First-principles data

| Crystal | Space group | Case | Method | Remark | Result |
|---|---|---|---|---|---|
| adatom of Cl on the Se face of free-standing Janus 2H-WSSe monolayer | - | - | r2SCAN+rVV10 | not checked against measurements | neutral defect formation energy referenced to Cl$_2$ gas 0.36 eV |
| Mn-decorated Σ5(001) twist GB in fcc-Ir | - | on Ir sites, solute coverage 2.71 atoms/nm² | LDA + Landauer transport | the same calculation in r2SCAN missed its lab check on pure metals' clean boundaries; what a magnetic solute adds depends strongly on the functional; may not be converged | spin-up channel area-specific resistance 1.35 fΩ m²; spin-resolved specific resistance (spin down) 1.54 fΩ m² |
| Ge-for-W substitution in amorphous W$_2$C | - | averaged over sites | RPBE on r2SCAN geometries | not checked against measurements; a learned potential made the glass; some hops differ from the host atom's; only 2 sites gave a value; sites were chosen for an easy hop of the host's atom | energy gained on bringing a W vacancy from far away to a neighbouring site -0.62 eV; excess activation energy of vacancy-mediated hopping over W's own (hop barrier difference less vacancy binding) 0.03 eV |
| bare Ru(0001) | - | band of the C-C stretch of CH bonded to two C and Ru (the 3rd highest in wavenumber of 4 such; one mode per cell) at the reacting site after the step RuCp2 → C10H9Ru* + H* (RuCp2 dissociates at a C-H bond of a ring), 1.0 nm² cell | rev-vdW-DF2 | not checked against measurements; the product may have lower forms | I$_{IR}$ per cell (E ⊥ surface) 3.7 km/mol |
| F-43m ZnTe with [Al_Zn] = 1.1×10²¹ cm⁻³ (6.25% of Zn sites) | - | neutral dopants in a periodic supercell, lattice constants fixed at the undoped r2SCAN+rVV10 values, without SOC | TASK on r2SCAN geometries | not checked against measurements | relative band velocity at E$_F$ (doped/undoped, with the dopant-array band-folding correction) 1; Bloch spectral weight of the unfolded band at the Fermi level E$_F$ 94 %; Al contribution to the band at the Fermi level 6.8 %; site-projected band weight at the Fermi surface (replaced atom, before doping) 3.3 % |
| monoclinic HfO2 | P21/c | Ca on Hf's site next to a vacancy of O, charge +1, spin 1/2, on the O site with 3 Hf at a mean 2.08 Å, about C1 symmetry, nucleus: O with 2 Hf at 1.98 to 2.06 Å and 1 Ca at 2.25 Å, 2.81 Å from the atom with the most spin | r2SCAN on HSE06 geometries | this charge is never the stable one; in a test radical the isotropic part was over 25% off the all-electron value | isotropic part of the ¹⁷O hyperfine tensor -9.97 MHz; uniaxial hyperfine constant b of the oxygen-17 nucleus (A∥ = a + 2b) -9.34 MHz |
| clean InAs(001)-β2(2×4) | - | reaction Al(CH3)3(g) → Al(CH3)2* + CH3* (dissociative adsorption; Al(CH3)2 goes to the As atom and CH3 to the In atom) at a threefold atom at the trench's edge and the dimer atom that it bears (bare In and bare As), 2.96 nm² surface cell | r2SCAN+rVV10 | - | TS distance between the Al and As atoms that become bonded 2.43 Å; TS distance between the C and In atoms that become bonded 2.23 Å; TS bond length of the Al–C bond that is cleaved 2.78 Å; lower bound on the imaginary vibrational wavenumber of the transition state 62 cm-1 |
| alpha-Al$_2$O$_3$ | - | point defect Ta$_{\mathrm{Al}}$, charge 0, spin 1, about C3 symmetry, nucleus: Al with 6 O at 1.84 to 1.98 Å, 3.57 Å from the atom with the most spin, mean of 3 alike | PBEsol on HSE06 geometries | the isotropic part lacks core polarization | a$_{iso}$(²⁷Al) 13.8 MHz; ²⁷Al anisotropic hyperfine constant b (A∥ = a + 2b) 0.76 MHz |
| Pd_4/ML-MoTe$_2$ (ML = monolayer) | - | most stable configuration found, no reaction with the surface | HSE06+D3(BJ)//r2SCAN+rVV10 | the same calculation in r2SCAN+rVV10 missed its lab check; rests on an intact structure that is metastable against reacting with the surface | E$_b$/n relative to isolated adatoms (positive = attractive) 0.10 eV; energy released per atom on forming the adsorbed cluster from free gas-phase atoms (positive if exothermic) 2.74 eV; reaction energy for dissociation into adsorbed fragments of 2 and 2 atoms 0.95 eV |
| interstitial F near the interface of amorphous HfO2 on amorphous InGaZn4O7 | - | 1.9 Å into the amorphous HfO2 from interface 1, bonded to 3 Hf at charge +1, bonded to 4 Hf at charge -1 | HSE | one site in one model; the defect moves or rebonds away from this site | total spin magnetization in charge state +1 0.00 Bohr magnetons; distance from the F atom to its nearest bonded neighbor, Hf, in the +1 charge state 2.127 Å; intrinsic atomic orbital (IAO) partial charge of F in charge state +1 -0.47 e |
| NbC | Fm$\bar{3}$m, no. 225 | point defect Ca$_{\mathrm{Nb}}$ | PBEsol on r2SCAN geometries | not checked against measurements; the ideal crystal is unstable in this method | Ca impurity formation energy, referenced to bulk Ca and bulk Nb 2.26 eV |
| α-cristobalite SiO$_2$(101) surface with 4.9 single silanol groups per nm² | - | C atom (in C9H24N3Zr; bonded to 3 H and N; 3.3 Å above the adsorbate-free surface's top heavy atom) of the adsorbed product of the step O-H* + Zr(NEtMe)4 → O-Zr(NEtMe)3* + HNEtMe, 0.61 nm⁻² coverage | r2SCAN ΔSCF on r2SCAN+rVV10 geometries | not checked against measurements; the product may have lower forms | ΔE$_B$(C 1s) referenced to the mean of 4 C atoms bonded to 3 H and N in gas-phase TEMAZ 0.29 eV; initial-state part of the C 1s shift (relative to C bonded to 3 H and N in gaseous Zr(NEtMe)4, a mean over 4 such atoms) 0.69 eV; final-state (screening) part of the C 1s shift (relative to C bonded to 3 H and N in gaseous Zr(NEtMe)4, a mean over 4 such atoms) -0.40 eV |
| W | Im-3m | randomly placed Mg atoms on W sites, 12.0 per 100 lattice sites, atoms at rest, averaged over directions | PBEsol + Kubo-Greenwood | spin-orbit coupling, which is left out, would probably raise it | electrical resistivity in the T → 0 limit 76.7 uOhm cm; ratio of residual resistivity ρ$_0$ to defect content 6.4 μΩ cm per % of sites |
| hexagonal La$_2$O$_3$ | P$\bar{3}$m1, no. 164 | Sr$_{\mathrm{La}}$-Y$_{\mathrm{La}}$ associate, charge 0, spin 1/2, about C1 symmetry, nucleus: La with 7 O at 2.32 to 2.79 Å, 4.77 Å from the atom with the most spin | DD-PBE0 on HSE06 geometries | a lower, rearranged state exists | Voronoi atomic spin population ρ 0.002 electrons |
| zinc-blende SiGe | F-43m | Fe on Si's site, an ordered alloy, charge -1, spin 5/2, about Td symmetry | DD-PBE0 on HSE06 geometries | the ground state is unsure | net unpaired spin on all iron atoms combined 3.64 electrons; net unpaired spin on all germanium atoms combined 0.79 electrons; net unpaired spin on all silicon atoms combined 0.57 electrons |
| Al diffusion along the Σ11 (113)[1-10] symmetric tilt grain boundary in bcc Mo | - | - | GGA-PBEsol | the same calculation in r2SCAN missed its lab check | energy change on segregation from the lowest-energy site in bulk Mo (negative if energetically favourable) -0.34 eV |